Computed values

Calculations on the etch step (*Si)2(*SiH)Si(OH) + HBr(g) → (*Si)2(*SiH)SiBr + H2O(g) (HBr replacing OH) on Si(100)-(2×1), with one OH and one H on each dimer, and every OH on the same side of the row (1.18 nm² cell) with r2SCAN+rVV10 yield a length of the new Si-Br bond in the product of 2.27 Å.